Crystal & Symmetry & Case & Theory & Remark & Energy relative to the FM-initialized state [meV per Cr atom] \\
\hline
high-temperature clinopyroxene LiCrSi2O6 & - & without spin polarization & HSE06 hybrid DFT & doubtful: it includes the strain energy of another functional's geometry & 3548 \\
KNaCr2Se4 & C2/m & spins alternating (100) planes & optB86b-vdW+U & doubtful: it includes the strain energy of another functional's geometry & 0.45 \\
Cr2CN & R-3m & without spin polarization & DFT (PBEsol) & doubtful: it includes the strain energy of another functional's geometry & 75.57 \\
CaCrCl5 & C2/c & without spin polarization & DFT (PBEsol) & - & 1542 \\
CuAl2-type chromium diantimonide & - & antiferromagnetic order between adjacent (110) planes & DFT-LDA & doubtful: it includes the strain energy of another functional's geometry & 7.99 \\
Cr2OSe & P-4m2 & antiferromagnetic order between adjacent (110) planes & DFT (PBE) & doubtful: it includes the strain energy of another functional's geometry & -209.5 \\
CaCr4S8 & R-3m & without spin polarization & DFT-LDA & - & 329.7 \\
CrTaC2 & R-3m & no spin & DFT (PBE) & - & 166.2 \\
NiAs-type chromium monotelluride & P63/mmc & antiferromagnetic order between adjacent (0001) planes & DFT-LDA & doubtful: it includes the strain energy of another functional's geometry & -24.62 \\
TaCr4C5 & R-3m & no spin & DFT (PBE) & doubtful: it includes the strain energy of another functional's geometry & 64.19 \\
chromium niobate & Cmmm & antiferromagnetic order between adjacent (010) planes & r2SCAN meta-GGA & doubtful: it includes the strain energy of another functional's geometry & -8.52 \\
chromium sulfide bromide & Pmmn & without spin polarization & DFT-LDA & doubtful: it includes the strain energy of another functional's geometry & 619.6 \\
NiAs-type CrSb & P63/mmc & no spin & WC & doubtful: it includes the strain energy of another functional's geometry & 324.3 \\
silver chromium disulfide & R3m & antiferromagnetic order between adjacent (0001) planes & DFT (PBE) & doubtful: it includes the strain energy of another functional's geometry & -2.62 \\
trirutile Cr2WO6 & - & antiferromagnetic order between adjacent (100) planes & r2SCAN meta-GGA & doubtful: it includes the strain energy of another functional's geometry & 20.75 \\
spinel cadmium chromium sulfide & Fd-3m & without spin polarization & PBE+U & doubtful: it includes the strain energy of another functional's geometry & 2716 \\
LaCrGe3 & P63/mmc & antiferromagnetic order between adjacent (10-10) planes & DFT-LDA & doubtful: it includes the strain energy of another functional's geometry & 2.73 \\
AgCrF3 & I4/mcm & spins alternating (101) planes & PBE+U & doubtful: it includes the strain energy of another functional's geometry & -342.6 \\
spinel CdCr2O4 & Fd-3m & spins alternating (001) planes & PBE+U & doubtful: it includes the strain energy of another functional's geometry & 2.98 \\
AuInCr4S8 & F-43m & antiferromagnetic order between adjacent (001) planes & PBE+rVV10L & doubtful: it includes the strain energy of another functional's geometry & 36.55 \\
InCrO3 & Pna21 & antiferromagnetic order between adjacent (001) planes & PBE+U & doubtful: it includes the strain energy of another functional's geometry & 6.28 \\
YCrGe3 & P63/mmc & without spin polarization & r2SCAN meta-GGA & doubtful: it includes the strain energy of another functional's geometry & 515.0 \\
LaCrO3 & Pnma & spins alternating (001) planes & PBEsol+U & doubtful: it includes the strain energy of another functional's geometry & -29.64 \\
CrNb3S6 & P6322 & without spin polarization & DFT (PBE) & doubtful: it includes the strain energy of another functional's geometry & 792.0 \\
O3-potassium chromium disulfide & - & without spin polarization & DFT (PBE) & - & 1357 \\
ZnCr2O2Se2 & Cm & no spin & DFT (PBE) & doubtful: it includes the strain energy of another functional's geometry & 808.8 \\
CrNbN2 & P-6m2 & antiferromagnetic order between adjacent (10-11) planes & DFT (PBE) & doubtful: it includes the strain energy of another functional's geometry & -16.95 \\
CrPS4 & C2/m & no spin & rev-vdW-DF2 & - & 479.2 \\